Within r2SCAN+rVV10, the reaction Si-N-H* + Si2Cl6 → Si-N-Si(SiCl3)Cl2* + HCl (next cycle's ligand exchange; following N-H* + SiCl4 → N-SiCl3* + HCl and then N-SiCl3* + NH3 → N-SiCl2(NH2)* + HCl and then N-SiCl2(NH2)* + NH3 → N-SiCl(NH2)2* + HCl and then N-SiCl(NH2)2* + NH3 → N-Si(NH2)3* + HCl; the grafted Si is bonded to one NH of the surface; SiCl3 = trichlorosilyl) on β-Si3N4(0001) terminated with 6.0 NH2 and 6.0 NH groups per nm² (simulation cell of area 1.50 nm²) (remark: charges from the smooth valence density) is found to have a Bader charge on the reacting N atom in the transition state of -1.92 e, a Bader charge on the reacting H atom in the transition state of 0.43 e, a Bader charge on the reacting Si atom in the transition state of 2.29 e and a Bader charge on the reacting Cl atom in the transition state of -0.59 e.
The reaction Ga(CH3)3(g) → Ga(CH3)2* + CH3* (dissociative adsorption; Ga(CH3)2 goes to the N atom and CH3 to the Ga atom) at two bonded surface atoms (bare Ga and bare N) on clean In0.25Ga0.75N(10-10) (1.39 nm² cell) was studied in r2SCAN+rVV10 (remark: one random arrangement of the alloy; the saddle may be that of another motion), where its Bader charge of the reacting N atom at the transition state equals -1.62 e and its Bader charge of the reacting C atom at the transition state equals -0.43 e.
The etch step *GaF + HCl(g) → *GaF-Cl + H (on 1 N) (HCl splitting its H-Cl bond) on GaN(10-10), with one F on each top Ga and one H on each top N (0.99 nm² cell) was studied in r2SCAN+rVV10 (remark: charges from the smooth valence density), where its Bader charge of the reacting N atom at the transition state equals -1.58 e, its Bader charge of the reacting Ga atom at the transition state equals 1.75 e, its Bader charge of the reacting Cl atom at the transition state equals -0.51 e and its Bader charge of the reacting H atom at the transition state equals 0.35 e.